orthorhombic MnPd5 (space group #65) / optB88-vdW / total magnetic moment per atom 0.80 μ_B/atom
tetragonal Hf4PtPd (space group #123) / LAK / average volume per atom 20.0 Å^3/atom
trigonal Mg2TaO3 (space group #164) / GGA-PBEsol / compression modulus 204 GPa
tetragonal Sr2ScO4 (space group #139) / DFT-LDA (remark: doubtful: the average over energy may be far from the value at the Fermi level itself, and can even change the other way) / average DOS within approximately ±0.2 eV of the Fermi level 1.211 states/eV per atom
rhombohedral VB2 (space group #166) / r²SCAN / compression modulus 248 GPa; vs experiment: VB2 (P6/mmm): bulk modulus 286 GPa
Sc2AlO (space group P63/mmc) / MACE-MPA-0 (machine-learned potential) / shear modulus (VRH average) 68.43 GPa / polycrystalline Young's modulus (Hill) 170.0 GPa / elastic tensor component C11 192.6 GPa / elastic tensor component C12 67.88 GPa / elastic tensor component C13 71.13 GPa / elastic tensor component C33 183.4 GPa
KInSi2O6 (space group C2/c) / HSE / electron band mass 0.44 m₀
V5Pd (space group Cmmm) / RPA@r²SCAN / enthalpy of formation -0.11 eV per atom